crystal	space group	case	functional	remark	result
Ti substituting for Al at the coincidence interface of Al-terminated θ-CuAl2(001) with Ti(0001)	-	one solute atom per 1.08 nm², matched at 3:15 surface cells, rotated by 15°, Ti strained by 0.1% and -3.6%	r²SCAN	this method missed its lab check; an idealized interface, with no sites tried inside the Ti; the partner has distorted; the host has moments that may be an artifact; the interface was relaxed in a higher electronic state; the conductor would break within itself first; the fracture surfaces are metastable	change in ideal work of separation per segregant atom, Rice-Wang thermodynamic model, segregant on the CuAl$_2$ fracture surface (negative if embrittling) 0.28 eV; ΔW$_{sep}$ (solute on the CuAl$_2$ fracture surface) 0.04 J/m^2
rutile GeO2	P42/mnm	Sc on Ge's site, charge 0, spin 1/2, about Cs symmetry	DD-PBE0 on HSE06 geometries	-	total spin-up minus spin-down population of the Ge atoms -0.02 electrons; total spin-up minus spin-down population of the O atoms 1.03 electrons; total spin-up minus spin-down population of the Sc atoms -0.01 electrons